Calculated properties

With SevenNet-l3i5 (machine-learned potential), we obtain for a neutral vacant Ge site (site 3 of 3) in Au3MnLa2Ge4 (P-4m2) (30-atom supercell, elemental reference states) a defect formation enthalpy ΔH_f of 0.96 eV.
With SOGGA, we obtain for neutral H in an interstitial position in Cd2MgSe2Te (P3m1) (24-atom supercell, elemental reference states) a defect formation enthalpy ΔH_f of 1.77 eV.
With r2SCAN+rVV10, we obtain for a neutral O vacancy (next to 1 Ge and 2 Sn) in SnGeO4 (C2/m) (36-atom cell, from the pure elements) (remark: doubtful: it includes the strain energy of another functional's geometry) a defect formation enthalpy ΔH_f of 4.63 eV.
Calculations on a neutral In interstitial in InGa4AlSb6 (P2) (24-atom cell, from the pure elements) with r2SCAN+rVV10 (remark: doubtful: it includes the strain energy of another functional's geometry) yield a defect formation enthalpy ΔH_f of 2.13 eV.
Calculations on a neutral vacant S site (site 1 of 4) in Zn3CdS4 (Cm) (32-atom supercell, elemental reference states) with optB86b-vdW (remark: doubtful: it includes the strain energy of another functional's geometry) yield a defect formation enthalpy ΔH_f of 3.21 eV.
Calculations on neutral Ag on the Ge site in SnAg2GeTe4 (Fmm2) (32-atom supercell, elemental reference states) with BEEF-vdW (remark: doubtful: it includes the strain energy of another functional's geometry) yield a defect formation enthalpy ΔH_f of 0.35 eV.
With DFT (LDA), we obtain for a neutral vacant Y site in InSc4Y2N7 (R-3m) (42-atom supercell, elemental reference states) (remark: doubtful: it includes the strain energy of another functional's geometry) a defect formation enthalpy ΔH_f of 8.86 eV.
Calculations on a neutral vacant Ge site in Ir2Ca2GeSi (P4mm) (24-atom supercell, elemental reference states) with TM (remark: doubtful: it includes the strain energy of another functional's geometry) yield a defect formation enthalpy ΔH_f of 3.13 eV.
With rSCAN, we obtain for the neutral Te self-interstitial in Hg2CdSeTe2 (Imm2) (30-atom supercell, elemental reference states) (remark: doubtful: it includes the strain energy of another functional's geometry) a defect formation enthalpy ΔH_f of 1.23 eV.
With SevenNet-l3i5 (machine-learned potential), we obtain for a neutral vacant C site (site 1 of 3) in Zr8C4O (P-4m2) (26-atom supercell, elemental reference states) a defect formation enthalpy ΔH_f of 2.20 eV.
With PET-OMat-S (machine-learned potential), we obtain for a neutral vacant Ca site (9-fold site) in Ca5Si2Bi (Fmmm) (32-atom supercell, elemental reference states) a defect formation enthalpy ΔH_f of 1.51 eV.
Calculations on a neutral vacant O site (next to 1 Sc and 1 Ta) in Ta2ScK3O9 (P-3m1) (30-atom supercell, elemental reference states) with SevenNet-0 (machine-learned potential) yield a defect formation enthalpy ΔH_f of -0.64 eV.
Calculations on a neutral Cu vacancy in PdCu4Sb (F-43m) (24-atom cell, from the pure elements) with rev-vdW-DF2 (remark: doubtful: it includes the strain energy of another functional's geometry) yield a defect formation enthalpy ΔH_f of 0.35 eV.
With DFT (r2SCAN), we obtain for a neutral vacant S site (6-fold site) in Fe2CsS3 (C2/m) (24-atom supercell, elemental reference states) (remark: doubtful: it includes the strain energy of another functional's geometry) a defect formation enthalpy ΔH_f of 2.41 eV.
Calculations on neutral Cu on the Ni site in CuNi2Sb (Fm-3m) (32-atom supercell, elemental reference states) with DFT (r2SCAN) yield a defect formation enthalpy ΔH_f of 0.54 eV.
With DFT (r2SCAN), we obtain for a neutral vacant Ge site (site 3 of 8) in Sn3Ge4 (Cm) (supercell size: 42 atoms, chemical potential limit: Ge-rich) a defect formation enthalpy ΔH_f of 1.90 eV.
With hybrid DFT (HSE06), we obtain for a neutral vacant Be site in BeO (Pm-3n) (supercell size: 48 atoms, chemical potential limit: O-rich) a defect formation enthalpy ΔH_f of 3.38 eV.
Calculations on neutral Pb on the Te site in CdPb3Se3Te (R3m) (32-atom supercell, elemental reference states) with PET-OMat-S (machine-learned potential) yield a defect formation enthalpy ΔH_f of 2.21 eV.
With DFT (LDA), we obtain for neutral F in an interstitial position in SnCdRb2Te4 (I-42m) (32-atom supercell, elemental reference states) (remark: doubtful: it includes the strain energy of another functional's geometry) a defect formation enthalpy ΔH_f of -2.30 eV.
With hybrid DFT (HSE06), we obtain for a neutral vacant Nb site (site 1 of 6) in WNb6C2N5 (P1) (28-atom supercell, elemental reference states) (remark: doubtful: it includes the strain energy of another functional's geometry) a defect formation enthalpy ΔH_f of 4.44 eV.
Calculations on a neutral vacant O site (site 2 of 3) in TiHfSi2O8 (C222) (48-atom supercell, elemental reference states) with MS0 (remark: doubtful: it includes the strain energy of another functional's geometry) yield a defect formation enthalpy ΔH_f of 5.91 eV.
With DFT (r2SCAN), we obtain for neutral Xe in an interstitial position in RuLiF6 (P312) (24-atom supercell, elemental reference states) a defect formation enthalpy ΔH_f of 5.39 eV.
With optB88-vdW, we obtain for neutral B in an interstitial position in Ir4Mg8Sr (I4/mmm) (52-atom supercell, elemental reference states) (remark: doubtful: it includes the strain energy of another functional's geometry) a defect formation enthalpy ΔH_f of 0.57 eV.
With hybrid DFT (HSE06), we obtain for a neutral vacant Mg site (site 2 of 3) in BiRh6Mg5 (C2/m) (36-atom supercell, elemental reference states) (remark: doubtful: it includes the strain energy of another functional's geometry) a defect formation enthalpy ΔH_f of 4.24 eV.